Computed values

Al diffusion along the Σ3 (112)[1-10] symmetric tilt grain boundary in fcc Ir was studied in RPBE (remark: the same calculation in r2SCAN missed its lab check; may depend on the cell's width), where its migration barrier of the Al interstitial or interstitialcy (along [11-1]) equals 2.70 eV.